DFT results

PBEsol predicts that ZrNiGe$_{2}$Si$_{2}$ (C2) has a mean bond length between the Zr site and its 14 nearest neighbours of 2.907 Å.